{"compound": "Pm-3m ScRh3 (111) with a Fm-3m Al (100) overlayer, coincidence cell 4", "method": "r2SCAN+rVV10", "work of interfacial separation [J m-2]": 4.24, "shortest interatomic distance across the interface [Å]": 2.42, "Φ(Al) − Φ(ScRh3) [eV]": -0.0336}
{"compound": "I-43m Ca4Al6O13 (100) with an I4/mmm Sr2ZnN2 (001) overlayer", "method": "r2SCAN+rVV10", "work of interfacial separation [J m-2]": 1.52, "shortest interatomic distance across the interface [Å]": 1.81, "interface dipole barrier [eV]": -0.0623}
{"compound": "W(110) on Ti2N(110) (anti-rutile structure)", "method": "r2SCAN+rVV10", "work of separation (WoS) [J m-2]": 3.69, "work of adhesion (capped at twice the metal surface energy) [J m-2]": 3.69, "contact angle θ [deg]": 93.3, "interface distance d_int [Å]": 2.00}
{"compound": "F-43m GaAs (111)A with a P-6c2 BaTiSi3O9 (0001) overlayer, coincidence cell 2", "method": "r2SCAN+rVV10", "work of interfacial separation [J m-2]": 1.28, "shortest interatomic distance across the interface [Å]": 1.81, "interface dipole barrier [eV]": 0.299}
{"compound": "Fm-3m CoSi2 (111) with a P6_3/mmc C (0001) overlayer", "method": "r2SCAN+rVV10", "work of interfacial separation [J m-2]": 0.381, "shortest interatomic distance across the interface [Å]": 3.72, "Φ(C) − Φ(CoSi2) [eV]": -0.920}
{"compound": "Pnnm CaCl2 (010) with a P4/mbm Hf3Si2 (100) overlayer", "method": "r2SCAN+rVV10", "remark": "this method failed a lab check: work of separation", "work of interfacial separation [J m-2]": 0.772}
{"compound": "Immm Rb2PtS2 (001) with a Pnma Co2Si (100) overlayer, coincidence cell 2", "method": "r2SCAN+rVV10", "remark": "this method failed a lab check: work of separation", "work of interfacial separation [J m-2]": 1.18}
{"compound": "Mn2SbTe2 (2L)", "method": "r2SCAN+rVV10", "remark": "this method failed a lab check: work of separation", "interlayer separation energy [J m-2]": 0.428}
{"compound": "Fm-3m GeTe (100) with a F-43m InSb (100) overlayer", "method": "r2SCAN+rVV10", "work of interfacial separation [J m-2]": 0.475, "shortest interatomic distance across the interface [Å]": 2.86, "interface dipole barrier [eV]": 0.0162}
{"compound": "Fddd RuAl2(111) on Fd-3m Si(100), fit 2", "method": "r2SCAN+rVV10", "work of interfacial separation [J m-2]": 2.45, "shortest interatomic distance across the interface [Å]": 2.36, "interface dipole barrier [eV]": -0.811}
{"compound": "Pm-3m BaSnO3 (100) with an I4_1/amd Mg2NF (001) overlayer", "method": "r2SCAN+rVV10", "work of interfacial separation [J m-2]": 3.17, "shortest interatomic distance across the interface [Å]": 2.01, "interface dipole barrier [eV]": -1.02}
{"compound": "P63/mmc WS2(0001) on Fm-3m NaBr(110), fit 2", "method": "r2SCAN+rVV10", "work of interfacial separation [J m-2]": 0.214, "shortest interatomic distance across the interface [Å]": 3.29, "interface dipole barrier [eV]": -0.116}
{"compound": "P6_3/mmc Nb2GaC (0001) with a Fm-3m TiN (100) overlayer", "method": "r2SCAN+rVV10", "work of interfacial separation [J m-2]": 3.05, "shortest interatomic distance across the interface [Å]": 2.17, "Φ(TiN) − Φ(Nb2GaC) [eV]": -1.84}
{"compound": "Fm-3m Pt(111) on Ibam Ti6Ge5(110)", "method": "r2SCAN+rVV10", "work of interfacial separation [J m-2]": 4.82, "shortest interatomic distance across the interface [Å]": 2.33, "Φ(Pt) − Φ(Ti6Ge5) [eV]": 1.23}
{"compound": "P4_2/mnm MgF2 (100) with a P2_1/m ZrTe3 (001) overlayer", "method": "r2SCAN+rVV10", "remark": "this method failed a lab check: work of separation", "work of interfacial separation [J m-2]": 0.189}
{"compound": "P2_12_12_1 Ag2SiO3 (001) with a Fm-3m KCl (100) overlayer, coincidence cell 2", "method": "r2SCAN+rVV10", "work of interfacial separation [J m-2]": 0.520, "shortest interatomic distance across the interface [Å]": 2.42, "interface dipole barrier [eV]": -0.642}
{"compound": "P3_121 AlAsO4 (0001) with a Fd-3m MgCu2 (111) overlayer", "method": "r2SCAN+rVV10", "remark": "this method failed a lab check: work of separation", "work of interfacial separation [J m-2]": 1.67}
{"compound": "Pa-3 PdAs2(100) on Fm-3m CrN(100)", "method": "r2SCAN+rVV10", "remark": "this method failed a lab check: work of separation", "work of interfacial separation [J m-2]": 1.33}
{"compound": "Pnma BeAl2O4 (010) with a P-6m2 WC (10-10) overlayer, coincidence cell 2", "method": "r2SCAN+rVV10", "remark": "this method failed a lab check: work of separation", "work of interfacial separation [J m-2]": 1.18}
{"compound": "P6_3mc CdSe (10-10) with a P6/mmm YB2 (11-20) overlayer", "method": "r2SCAN+rVV10", "remark": "this method failed a lab check: work of separation", "work of interfacial separation [J m-2]": 1.50}
{"compound": "I4_1/amd In2S3 (001) with a Fm-3m Au (100) overlayer", "method": "r2SCAN+rVV10", "remark": "this method failed a lab check: work of separation", "work of interfacial separation [J m-2]": 0.920}
{"compound": "Pmn2_1 Cu2HgSiS4 (010) with a Pnma LaAsTe (001) overlayer", "method": "r2SCAN+rVV10", "work of interfacial separation [J m-2]": 0.738, "shortest interatomic distance across the interface [Å]": 2.65, "interface dipole barrier [eV]": -0.949}
{"compound": "F-43m GaP (110) with a P2_1/c Sr2B2O5 (001) overlayer", "method": "r2SCAN+rVV10", "work of interfacial separation [J m-2]": 1.19, "shortest interatomic distance across the interface [Å]": 2.01, "interface dipole barrier [eV]": -3.39}
{"compound": "R-3m LaCuO2 (01-12) with a Pm-3m RuAl (100) overlayer", "method": "r2SCAN+rVV10", "remark": "this method failed a lab check: work of separation", "work of interfacial separation [J m-2]": 2.09}